In2GaAs2Sb (space group P3m1) by DFT-r2SCAN => unit-cell parameter a 4.326 Å, unit-cell edge length c 10.66 Å
RhIrO4 (space group #31) by DFT-PBEsol => unit-cell parameter a 3.125 Å, cell parameter along the b axis 8.947 Å, unit-cell edge length c 4.479 Å